Computed values

rVV10 gives CdSn2I3Br3 in Cm (remark: doubtful: the cell and its end members may not have kept one structure) a formation energy referenced to the C2/m phases of CdSn2I6 and CdSn2Br6 of 12.26 meV per atom.